First-principles data

| crystal | symmetry | case | theory | remark | result |
|---|---|---|---|---|---|
| (Ca, V)-codoped AlN in the rocksalt structure (33.3% and 16.7% of cation sites, respectively) | - | zero external stress, random alloy modelled by one Al24Ca16V8N48 SQS | r2SCAN+rVV10 | - | effective coordination number around Al 4.5; mean bond length at Al sites 1.991 angstrom; effective coordination number around V 3.5; mean bond length at V sites 1.843 angstrom; effective coordination number around Ca 5.5; mean bond length at Ca sites 2.375 angstrom |
| the gas-phase dissociative electron attachment e⁻ + ZrCp(NH2)2 → ZrCp(NH2)⁻ + NH2 | - | - | ωB97M-V//ωB97X-D3(BJ) | not checked against measurements; a ground state's spin is unsure | thermodynamic energy threshold E_thr at 0 K 4.01 eV |
| clean Mo(110) | - | P atom (bonded to 4 Mo of the surface) of reacted PCl3 (split into P (on Mo) and 3 × Cl (on Mo)), coverage = 0.89/nm2 | r2SCAN ΔSCF on r2SCAN+rVV10 geometries | its lab check passed, but had no case like this; other products may be lower | EB(P 2p3/2) (EF = 0, calibrated to one experimental line) 127.94 eV |
| gaseous BeF2 | - | name: beryllium difluoride | B2GP-PLYP-D3(BJ)//ωB97X-D3(BJ) | not checked against measurements | first vertical ionization energy 15.31 eV; AIE 15.02 eV |
| B2H6 adsorbed on Si(100)-(2×1) with one OH and one H per dimer, all OH on the same side of the row | - | molecular adsorbate, areal density 0.85 nm⁻² | r2SCAN+rVV10 | not checked against measurements | adsorption energy, defined as E(adsorbate/surface) − E(surface) − E(free adsorbate) -0.25 eV |
| amorphous indium gallium zinc oxide with an atomic ratio of In:Ga:Zn = 10:1:1 | - | O atom (bonded to 3 In and 1 Zn at 1.95 to 2.23 Å) (the higher in coupling of 2 such), pristine structure from quench run 2 | r2SCAN with semicore states | such values missed their lab check; a learned potential made the glass | C_Q(¹⁷O) -0.53 MHz |
| Y,V-codoped polar orthorhombic ZrO2 (Pca2₁) with 3.12% Y and 3.12% V on the cation sites | - | zero external stress, random alloy modelled by one Zr30YVO64 SQS | r2SCAN+rVV10 | not checked against measurements | direction-averaged optical permittivity 5.12 |
| rocksalt MgO | - | H_{i}-H_{i}, charge 0, C3v symmetry, local vibrational mode: the highest of 4, mainly a stretch of H-H | PBEsol at r2SCAN's lattice | the structure may be metastable in r2SCAN; the structure changed as it relaxed; rough, as the stretch pulls hard on its neighbours | harmonic frequency calculated in the 78-atom host supercell with one k-point 2761 1/cm |
| Ag single atom on pristine 1H-phase MoS2 monolayer, free-standing | - | - | rev-vdW-DF2 on r2SCAN+rVV10 geometries | the same calculation in r2SCAN+rVV10 missed its lab check | adsorption energy at the most stable site, relative to the isolated atom (positive = bound) 0.71 eV; transition-state energy for penetration relative to the free atom 5.70 eV |
| Al(CH3)2Cl* → Al(CH3)2* + Cl* on Al-terminated θ-CuAl2(001) with 10.9 N/nm² preadsorbed | - | simulation cell of 1.46 nm² in the surface plane | harmonic transition-state theory on optB88-vdW//rev-vdW-DF2 | the same calculation in rev-vdW-DF2 missed its lab check on clean surfaces' barriers; the surface itself rearranges; may include a further rebuilding of the surface | log10 of the forward rate constant in s⁻¹ at 200 °C 4.3; log10 of the forward rate constant in s⁻¹ at 300 °C 5.9; log10 of the forward rate constant in s⁻¹ at 400 °C 7.0; log10(k_rev/s⁻¹) at 300 °C, per site at unit coverages 12.8 |
| indium gallium oxide (amorphous, 1 In per 2 Ga) | - | Ga atom (with a share of the trapped electrons; neighbours O at 1.89, 1.90 and 1.95 Å; nearest metal In at 2.62 Å; 3.42 Å from the defect) at interstitial H (charge -1; as a hydroxyl; nearest metals Ga at 2.3 Å, Ga at 2.6 Å, Ga at 2.7 Å, In at 2.8 Å and Ga at 3.1 Å) | LAK on r2SCAN geometries | such values missed their lab check; a learned potential made the glass; metals trap two of the electrons, and in HSE06 such forms are almost never as stable as charge +1; includes a lasting rearrangement of the glass | ⁷¹Ga NMR quadrupolar coupling parameter C_Q -29.5 MHz; quadrupolar asymmetry parameter ηQ 0.38 |
| periodic bulk crystal of InF3 | R-3c | etch reaction InF3(s) + TMEDA(g) → InF3(TMEDA)(g) (TMEDA = tetramethylethylenediamine) | HSE06-D3(BJ)//r2SCAN+rVV10 | only r2SCAN+rVV10 has a lab check's verdict | ΔE_overall per atom removed 1.02 eV |